Computed values

* Mg2C (dimagnesium carbide) (Fm-3m), -2.25% biaxial strain in the (001) plane, other dimensions held: HSE06 hybrid DFT mean electron effective mass 0.26 m_e
* Fe2IrRh3Pt3 (Cm): DFT (PBEsol) (remark: not the ground state) shortest distance from Rh to its first shell of neighbours 2.618 Å, longest distance from Rh to its first shell of neighbours 2.748 Å
* Ta3SnO8 (P2): r2SCAN meta-GGA reflectance at 589 nm 15.41 %, refractive index at 589 nm 2.274, extinction coefficient at 589 nm 0.187, refractive index at 193 nm 2.152
* ZrTiWTe6 (P-31c): r²SCAN+rVV10 volume 27.7 Å³/atom
* Ba3ZnP2O (P4/mmm), at 1.5 GPa: HSE06 hybrid DFT lattice constant a 4.505 Å, lattice constant c 10.40 Å, density 4.368 g/cm³, mean distance to the nearest neighbour 2.479 Å, shortest distance from P to its first shell of neighbours 2.191 Å, longest distance from P to its first shell of neighbours 2.191 Å
* HfZr2Ni4Ge4 (Immm), +0.5% uniaxial strain along [100]: DFT (PBEsol) density of states within about 0.4 eV of the Fermi level 0.435 states/eV per atom, energy relative to the unstrained cell 0.262 meV/atom, uniaxial stress, positive in tension 1.128 GPa
* anticotunnite magnesium germanide, -1.6% biaxial strain in the (001) plane: HSE06 hybrid DFT calculated band gap 0.00 eV; vs observed: unstrained Mg2Ge (antifluorite, Fm-3m): band gap = 0.54 eV (298 K)
* Sr2Mg2ZnHg3Si4 (Cm): vdW-DF3-opt1 volume 21.5 Å³/atom